Computed values

| Formula | Symmetry | Method | Total spin magnetic moment with spin-orbit coupling [μB per formula unit] |
|---|---|---|---|
| Ru6Cu3Sb8 | P-3m1 | DFT-r2SCAN | 0.16 |
| Co3Ta2Se8 | Pbam | DFT-r2SCAN | 2.99 |
| Y3AuC | Pnma | DFT-r2SCAN | 0.86 |
| Ba5In2Sn | I4/mcm | DFT-r2SCAN | 1.52 |